Computed values

GFN1-xTB (tight binding) run on Ga4P2AsSb [P3m1, #156], +1.5% (0001) biaxial strain finished: energy relative to the unstrained cell = 4.367 meV/atom, mean in-plane stress, positive in tension = 1.867 GPa
EAM (force field) run on TiCu4 [I4/m, #87], +3% (001) biaxial strain finished: energy relative to the unstrained cell = 2.217 meV/atom, mean in-plane stress, positive in tension = 0.299 GPa
LDA run on Pb2HgO2Cl2 [C2/m, #12], -1.2% (010) biaxial strain finished: energy relative to the unstrained cell = 0.961 meV/atom, mean in-plane stress, positive in tension = -0.628 GPa
PET-MAD-S 1.6 (machine-learned potential) run on Sr5Ag [P4/mmm, #123], -2% (100) biaxial strain finished: energy relative to the unstrained cell = 4.009 meV/atom, mean in-plane stress, positive in tension = -0.722 GPa
EAM (force field) run on WPd2Pt [I4/mmm, #139], +3% (001) biaxial strain finished: energy relative to the unstrained cell = 9.096 meV/atom, mean in-plane stress, positive in tension = 2.639 GPa
rev-vdW-DF2 run on PtSi2O4 [P21/c, #14], -3% strain along the [100] axis, no transverse cell relaxation finished: energy relative to the unstrained cell = 13.24 meV/atom, uniaxial stress, positive in tension = -13.09 GPa
EAM (force field) run on D0a MoNi3, +2.4% (001) biaxial strain finished: energy relative to the unstrained cell = 7.401 meV/atom, mean in-plane stress, positive in tension = 3.977 GPa
sX-LDA run on chalcopyrite CdSnAs2 [I-42d], +3% biaxial strain in the (001) plane, other dimensions held finished: energy relative to the unstrained cell = 18.45 meV/atom, mean in-plane stress, positive in tension = 3.429 GPa
PET-OMat-S (machine-learned potential) run on Be2HgZn2Se5 [R3m], -1.5% uniaxial strain along [11-20] finished: energy relative to the unstrained cell = 1.118 meV/atom, uniaxial stress, positive in tension = -1.073 GPa
SevenNet-0+D3(BJ) (machine-learned potential) run on In2GaBNP3 [P1, #1], -1% (010) biaxial strain finished: energy relative to the unstrained cell = 1.246 meV/atom, mean in-plane stress, positive in tension = -1.135 GPa
PET-OMat-S (machine-learned potential) run on Mn2Ga3 [P-3m1, #164], -3.6% (0001) biaxial strain finished: energy relative to the unstrained cell = 28.54 meV/atom, mean in-plane stress, positive in tension = -8.525 GPa
PBEsol run on PbGe3SSe3 [Cm, #8], ε_[010] = -2.25%, uniaxial finished: energy relative to the unstrained cell = 2.694 meV/atom, uniaxial stress, positive in tension = -1.638 GPa
CHGNet 0.3.0 (machine-learned potential) run on GeSi5 [P-3m1, #164], ε_[0001] = +1%, uniaxial finished: energy relative to the unstrained cell = 0.596 meV/atom, uniaxial stress, positive in tension = 0.857 GPa
r2SCAN run on In4AlPAs4 [Cm, #8], -1% (001) biaxial strain finished: energy relative to the unstrained cell = 1.830 meV/atom, mean in-plane stress, positive in tension = -1.090 GPa
LDA run on K2SI3Br3 [Fmm2, #42], +2.4% (001) biaxial strain finished: energy relative to the unstrained cell = 2.829 meV/atom, mean in-plane stress, positive in tension = 0.524 GPa
EAM (force field) run on δ-Pd2Al3 [P-3m1, #164], +2.25% [0001]/[11-20] shear strain finished: energy relative to the unstrained cell = -0.393 meV/atom, shear stress = -0.305 GPa
r2SCAN run on wolframite-type magnesium wolframate, +0.5% (001) biaxial strain finished: energy relative to the unstrained cell = 0.340 meV/atom, mean in-plane stress, positive in tension = 1.326 GPa
PET-MAD-S 1.6 (machine-learned potential) run on TiAu4 [I4/m, #87], -2% (001) biaxial strain finished: energy relative to the unstrained cell = 3.751 meV/atom, mean in-plane stress, positive in tension = -1.952 GPa
SevenNet-l3i5 (machine-learned potential) run on In3Ga4P4As3 [R3m], -4.5% biaxial strain in the (0001) plane finished: energy relative to the unstrained cell = 38.53 meV/atom, mean in-plane stress, positive in tension = -5.862 GPa
PET-MAD-S 1.6 (machine-learned potential) run on CaMg5Se6 [C2/m, #12], +0.8% (100) biaxial strain finished: energy relative to the unstrained cell = 1.064 meV/atom, mean in-plane stress, positive in tension = 1.001 GPa
PET-MAD-S 1.6 (machine-learned potential) run on LuNb2Al4 [I4/mmm, #139], +1% (001) biaxial strain finished: energy relative to the unstrained cell = 2.455 meV/atom, mean in-plane stress, positive in tension = 2.153 GPa
PET-OMAD-S (machine-learned potential) run on BaPbAu2As2 [P-3m1], +0.8% biaxial strain in the (11-20) plane finished: energy relative to the unstrained cell = 0.892 meV/atom, mean in-plane stress, positive in tension = 0.737 GPa
PET-OMAD-S (machine-learned potential) run on Ru2Al3 [I4/mmm, #139], -1% (001) biaxial strain finished: energy relative to the unstrained cell = 2.637 meV/atom, mean in-plane stress, positive in tension = -3.170 GPa
PBEsol run on AgZnNbO4 [I-4, #82], +1.5% (001) biaxial strain finished: energy relative to the unstrained cell = 0.634 meV/atom, mean in-plane stress, positive in tension = 0.489 GPa